Calculated properties

r2SCAN predicts that LiSr4Tl3 (R-3m, #166) has a N(EF) of 0.49 per eV per atom.
r2SCAN gives CrCo2Pd6 (Fmmm, #69) a N(EF) of 0.67 per eV per atom.
r2SCAN predicts that Fe2Pd8Sb (C2/m, #12) has a N(EF) of 0.51 per eV per atom.
r2SCAN+rVV10 gives Ba6P3S (P21/c, #14) a N(EF) of 0.30 per eV per atom.
r2SCAN gives LaTa2N4 (Cmcm, #63) a N(EF) of 0.18 per eV per atom.
r2SCAN gives Sr2Zn3 (Cmcm, #63) a N(EF) of 0.81 per eV per atom.
r2SCAN predicts that K2YHfS4 (P2/m, #10) has a N(EF) of 0.31 per eV per atom.
r2SCAN gives Ba5Al5Ge (P-6m2, #187) a N(EF) of 0.31 per eV per atom.
r2SCAN gives Y2CuS4 (P21/m) a N(EF) of 0.077 per eV per atom.
r2SCAN gives Cu2PtSn (Pmmn, #59) a N(EF) of 0.36 per eV per atom.
r2SCAN predicts that La6ScZn2 (C2/m, #12) has a N(EF) of 1.09 per eV per atom.
r2SCAN gives Sc2CuGa3 (Fmmm, #69) a N(EF) of 0.60 per eV per atom.